Calculated properties

When the Pca21-Hf₀.₇₅Zr₀.₂₅O₂ 90° domain wall (head-to-tail, (011) plane) (a twin that exchanges b and c, by the operation (a,c,b), cations ordered with one Zr in each 12-atom cell) is calculated with HSE06 on r2SCAN+rVV10 geometries (remark: not checked against measurements), the wall energy is 299.3 mJ/m² and the barrier for the whole wall to move one step (with oxygen staying in its cation tetrahedron) is 10.2 mJ/m².

When the 180° domain wall on (31-40) in wurtzite CuI (an IDB* with a kink every 3½ cells, whose step moves those kinks, at +3% biaxial strain across the polar axis) is calculated with HSE06 on r2SCAN+rVV10 geometries (remark: not checked against measurements), the wall energy is 78.5 mJ/m² and the barrier for the whole wall to move one step is 11.1 mJ/m².

When the (112̄0) 180° domain wall in wurtzite Al₀.₅₀₀Sc₀.₅₀₀N (the armchair inversion boundary, one random arrangement of 240 sites) is calculated with HSE06 on r2SCAN+rVV10 geometries (remark: not checked against measurements), the wall energy is 119 mJ/m².

When the (101̄0) 180° domain wall in wurtzite Al₀.₆₆₇Gd₀.₃₃₃N (the zigzag inversion boundary IDB*, one random arrangement of 216 sites) is calculated with LDA on r2SCAN+rVV10 geometries (remark: not checked against measurements; the walls aren't all flat), the wall energy is 105 mJ/m² and the mean barrier for the wall to move one step, held flat is 359 mJ/m².

When the 180° polarization domain wall on the (110) plane of orthorhombic Hf₀.₅Zr₀.₅O₂ (space group No. 29, Pca2_1) (with the tetragonal pattern kept and the polar layers in register, cations ordered in planes that alternate along b) is calculated with r2SCAN (remark: not checked against measurements), the wall energy is 317.4 mJ/m², the barrier for the whole wall to move one step (with oxygen staying in its cation tetrahedron) is 53.5 mJ/m² and the change in polarization across the wall (with oxygen staying in its cation tetrahedron) is 104.1 μC/cm².

When the 180° polarization domain wall on the (010) plane of orthorhombic HfO₂ (space group No. 29, Pca2_1) (with the tetragonal pattern kept and the polar layers in register, at -1% biaxial strain across the polar axis) is calculated with r2SCAN (remark: not checked against measurements), the wall energy is 434.2 mJ/m², the barrier for the whole wall to move one step (with oxygen staying in its cation tetrahedron) is 71.4 mJ/m² and the change in polarization across the wall (with oxygen staying in its cation tetrahedron) is 110.9 μC/cm².

We ran r2SCAN+rVV10 on the (112̄0) 180° domain wall in wurtzite ZnSe (the armchair inversion boundary) (remark: not checked against measurements) and found that its wall energy is 177.2 mJ/m², its barrier for the whole wall to move one step is 125.2 mJ/m², its field that removes the barrier for the whole wall to move at 0 K is 24 MV/cm and its change in polarization across the wall is 116.6 μC/cm².

We ran r2SCAN+rVV10 on the 180° domain wall on (21-30) in wurtzite Ga0.630Sc0.370N (an IDB* with a kink every 2½ cells, whose step moves those kinks, one random arrangement of 216 sites) (remark: not checked against measurements) and found that its wall energy is 232 mJ/m².

When the 180° domain wall on (31-40) in wurtzite BN (an IDB* with a kink every 3½ cells, whose step moves those kinks) is calculated with LDA on r2SCAN+rVV10 geometries (remark: not checked against measurements), the wall energy is 964.3 mJ/m² and the barrier for the whole wall to move one step is 475.0 mJ/m².

We ran HSE06 on r2SCAN+rVV10 geometries on the 180° domain wall on (31-40) in wurtzite GaN (an IDB* with a kink every 3½ cells, whose step moves those kinks) (remark: not checked against measurements) and found that its wall energy is 345.9 mJ/m² and its barrier for the whole wall to move one step is 153.0 mJ/m².

We ran r2SCAN+rVV10 on the 180° domain wall on (100) in tetragonal PbTiO3 (at -1% biaxial strain across the polar axis) (remark: not checked against measurements) and found that its wall energy is 279.1 mJ/m², its barrier for the whole wall to move one step is 253.9 mJ/m², its change in polarization across the wall is 212.5 μC/cm², its expansion across the wall is 2 pm and its largest Bloch-like polar displacement in the wall is 0.01 Å.

When the (112̄0) 180° domain wall in wurtzite Al₀.₉₁₇Sc₀.₀₄₂B₀.₀₄₂N (the armchair inversion boundary, one random arrangement of 240 sites) is calculated with LDA on r2SCAN+rVV10 geometries (remark: not checked against measurements), the wall energy is 291 mJ/m² and the mean barrier for the wall to move one step, held flat is 266 mJ/m².